Task: estimate the rev-vdW-DF2 result for Sn3Ti2SSe9 (P3m1).
Answer: E_form -0.6 eV/atom

Task: estimate the DFT (PBEsol) result for AuPbSeF (P4/nmm).
Answer: E_form -0.9 eV/atom

Task: estimate the MS1 result for Cd3HgTe4 (Pc) (remark: doubtful: it includes the strain energy of another functional's geometry).
Answer: E_form -0.4 eV/atom

Task: estimate the PET-OMAD-S (machine-learned potential) result for intermetallic W2IrRh3Al2 (Cmcm).
Answer: E_form -0.6 eV/atom

Task: estimate the r2SCAN+rVV10 result for intermetallic PdNiCu3 (C2/c).
Answer: E_form 0.0 eV/atom

Q: What does DFT (r2SCAN) give for C4 Hf1 Si1 Ta2 (P3m1)?
A: The E_form is -0.2 eV/atom.

Q: What does r2SCAN+D3(BJ)-ATM give for the scandium indium aluminum nitride ScIn3AlN5 (R3m)?
A: The E_form is -0.7 eV/atom.

Task: estimate the RPA@r2SCAN result for As2Se5 (arsenic pentaselenide) (C2/m) (remark: doubtful: it includes the strain energy of another functional's geometry).
Answer: E_form 0.0 eV/atom

Q: What does DFT (LDA) give for Br4 Ge1 K2 (I4/mmm) (remark: doubtful: it includes the strain energy of another functional's geometry)?
A: The E_form is -1.5 eV/atom.

Task: estimate the MACE-MPA-0 (machine-learned potential) result for the strontium magnesium oxide SrMg4O5 (C2/m).
Answer: E_form -2.7 eV/atom

Q: What does vdW-DF-cx give for In6 N2 P1 Sb3 (Cm)?
A: The E_form is 0.2 eV/atom.

Task: estimate the DFT (r2SCAN) result for Co3Si2 (P4/mmm).
Answer: E_form -0.3 eV/atom

Task: estimate the BEEF-vdW result for the tantalum rhenium selenide Ta4ReSe10 (Cm).
Answer: E_form -0.7 eV/atom

Task: estimate the r2SCAN+D3(BJ) result for S4 Se3 Te1 Zr4 (P3m1).
Answer: E_form -1.6 eV/atom

Q: What does DFT (r2SCAN) give for the barium calcium ruthenium sulfide Ba3CaRu2S9 (P-3m1)?
A: The E_form is -1.2 eV/atom.

Q: What does rev-vdW-DF2 give for In4 Sb2 Se9 (Cm)?
A: The E_form is -0.4 eV/atom.